Sc4SiTeSe2 in P2/m
functional: r²SCAN
elastic constant (C46): 17.3 GPa

Sc8IrZn2 in C2/m
functional: r²SCAN
elastic constant (C11): 118 GPa
elastic constant (C12): 48.8 GPa
elastic constant (C13): 59.9 GPa
elastic constant (C22): 122 GPa
elastic constant (C23): 51.5 GPa
elastic constant (C33): 118 GPa

Ag2BaGeSe3S in P1
functional: r2SCAN+rVV10
elastic constant (C45): 0.9 GPa
elastic constant (C46): 2.4 GPa
elastic constant (C56): -3.4 GPa

gadolinium tungstate in Pbcn
functional: r²SCAN
elastic constant (C44): 23.9 GPa
elastic constant (C55): 9.5 GPa
elastic constant (C66): 12.0 GPa

PtRhGe2 in P2_1/m
functional: r²SCAN
elastic constant (C46): -3.9 GPa

LaNiAl2 in Cmcm
functional: r²SCAN
elastic constant (C11): 164 GPa
elastic constant (C12): 48.7 GPa
elastic constant (C13): 68.6 GPa
elastic constant (C22): 120 GPa
elastic constant (C23): 48.1 GPa
elastic constant (C33): 136 GPa

La6PS5 in C2/m
functional: r2SCAN+rVV10
elastic constant (C44): 69.3 GPa
elastic constant (C55): 68.9 GPa
elastic constant (C66): 47.9 GPa
elastic constant (C15): -29.4 GPa
elastic constant (C25): 29.4 GPa
elastic constant (C35): 0.2 GPa

LiGeF5 in C2/c
functional: r²SCAN
elastic constant (C44): 13.7 GPa
elastic constant (C55): 35.7 GPa
elastic constant (C66): 9.2 GPa
elastic constant (C15): 0.3 GPa
elastic constant (C25): 9.6 GPa
elastic constant (C35): -29.8 GPa

La2Cu4Zn5 in Fmmm
functional: r²SCAN
elastic constant (C11): 131 GPa
elastic constant (C12): 65.3 GPa
elastic constant (C13): 72.1 GPa
elastic constant (C22): 122 GPa
elastic constant (C23): 62.4 GPa
elastic constant (C33): 136 GPa

PdCe2S4 in Fdd2
functional: r²SCAN
elastic constant (C44): 31.7 GPa
elastic constant (C55): 31.1 GPa
elastic constant (C66): 49.4 GPa

YCaBa2Te4 in P2/m
functional: r2SCAN+rVV10
elastic constant (C11): 71.1 GPa
elastic constant (C12): 21.3 GPa
elastic constant (C13): 32.3 GPa
elastic constant (C22): 71.5 GPa
elastic constant (C23): 32.9 GPa
elastic constant (C33): 67.2 GPa

AgCdO2 in C2/m
functional: r²SCAN
elastic constant (C44): 32.6 GPa
elastic constant (C55): 38.0 GPa
elastic constant (C66): 36.0 GPa
elastic constant (C15): 3.2 GPa
elastic constant (C25): 14.6 GPa
elastic constant (C35): 4.1 GPa

GaNi9Ca2 in Cmmm
functional: r²SCAN
elastic constant (C44): 59.2 GPa
elastic constant (C55): 79.1 GPa
elastic constant (C66): 58.8 GPa

In2F3 in P-1
functional: r²SCAN
elastic constant (C24): 6.8 GPa
elastic constant (C25): 2.3 GPa
elastic constant (C26): 9.7 GPa
elastic constant (C34): -1.1 GPa
elastic constant (C35): 5.3 GPa
elastic constant (C36): 11.5 GPa

AgYBaS3 in P2_1/m
functional: r2SCAN+rVV10
elastic constant (C46): 0.7 GPa

barentsite (Na7Al(CO3)2(HCO3)2F4)
functional: r²SCAN
elastic constant (C11): 85.8 GPa
elastic constant (C12): 38.2 GPa
elastic constant (C13): 32.7 GPa
elastic constant (C22): 86.4 GPa
elastic constant (C23): 29.4 GPa
elastic constant (C33): 150 GPa

Sn3GaRh4La2 in P-4m2
functional: r²SCAN
elastic constant (C11): 154 GPa
elastic constant (C12): 95.7 GPa
elastic constant (C13): 107 GPa
elastic constant (C33): 156 GPa
elastic constant (C44): 30.6 GPa
elastic constant (C66): 25.4 GPa

La4GeSeS2 in P2/m
functional: r2SCAN+rVV10
elastic constant (C11): 127 GPa
elastic constant (C12): 40.3 GPa
elastic constant (C13): 56.3 GPa
elastic constant (C22): 131 GPa
elastic constant (C23): 57.8 GPa
elastic constant (C33): 110 GPa

BaCaAs2 in P-6m2
functional: r2SCAN+rVV10
elastic constant (C11): 77.6 GPa
elastic constant (C12): 33.9 GPa
elastic constant (C13): 22.9 GPa
elastic constant (C33): 82.7 GPa
elastic constant (C44): 29.2 GPa

MnGa2Se3S in P1
functional: r²SCAN
elastic constant (C11): 57.5 GPa
elastic constant (C12): 26.8 GPa
elastic constant (C13): 34.1 GPa
elastic constant (C22): 57.5 GPa
elastic constant (C23): 33.9 GPa
elastic constant (C33): 60.9 GPa

CoMnP4O12 in C2/c
functional: r2SCAN+U
elastic constant (C44): 56.3 GPa
elastic constant (C55): 34.0 GPa
elastic constant (C66): 35.6 GPa
elastic constant (C15): 2.3 GPa
elastic constant (C25): -5.2 GPa
elastic constant (C35): 1.1 GPa

K2NaInBi2 in Ibam
functional: r2SCAN+rVV10
elastic constant (C44): 7.1 GPa
elastic constant (C55): 16.1 GPa
elastic constant (C66): 9.0 GPa

CaSi(PO4)2 in C2/m
functional: r²SCAN
elastic constant (C46): -19.8 GPa

V2CaTeO8 in C2/m
functional: r²SCAN
elastic constant (C46): 4.8 GPa

Be2BO3I in R-3c
functional: r²SCAN
elastic constant (C11): 247 GPa
elastic constant (C12): 64.2 GPa
elastic constant (C13): 23.0 GPa
elastic constant (C33): 117 GPa
elastic constant (C44): 9.2 GPa
elastic constant (C14): 2.3 GPa

Pd3Ca2Sb2 in C2/m
functional: r²SCAN
elastic constant (C46): 1.4 GPa

KCr3O8 in C2/m
functional: r2SCAN+U
elastic constant (C44): 20.5 GPa
elastic constant (C55): 13.3 GPa
elastic constant (C66): 26.5 GPa
elastic constant (C15): -8.4 GPa
elastic constant (C25): -4.7 GPa
elastic constant (C35): -3.0 GPa

PaLa3Rb3Se8 in R-3m
functional: r2SCAN+rVV10
elastic constant (C11): 67.6 GPa
elastic constant (C12): 20.1 GPa
elastic constant (C13): 17.7 GPa
elastic constant (C33): 43.2 GPa
elastic constant (C44): 16.7 GPa
elastic constant (C14): -6.2 GPa

C6H16F2N4O2 in P1
functional: r2SCAN+rVV10
elastic constant (C44): 5.0 GPa
elastic constant (C55): 5.9 GPa
elastic constant (C66): 8.3 GPa
elastic constant (C14): 1.0 GPa
elastic constant (C15): -2.5 GPa
elastic constant (C16): -1.8 GPa

SnCrAgSe3 in Cmcm
functional: r²SCAN
elastic constant (C11): 86.1 GPa
elastic constant (C12): 24.5 GPa
elastic constant (C13): 27.6 GPa
elastic constant (C22): 42.8 GPa
elastic constant (C23): 51.9 GPa
elastic constant (C33): 137 GPa

Mo2LaB6 in Immm
functional: r²SCAN
elastic constant (C11): 408 GPa
elastic constant (C12): 169 GPa
elastic constant (C13): 84.7 GPa
elastic constant (C22): 381 GPa
elastic constant (C23): 188 GPa
elastic constant (C33): 463 GPa

orthorhombic Cu8SiS6
functional: r²SCAN
elastic constant (C11): 115 GPa
elastic constant (C12): 52.9 GPa
elastic constant (C13): 72.6 GPa
elastic constant (C22): 116 GPa
elastic constant (C23): 60.8 GPa
elastic constant (C33): 117 GPa